First-principles data

When ordered Na1.5Li0.5O in P-4m2, #115 is calculated with DFT (PBEsol), the effective mass of electrons is 0.37 mₑ.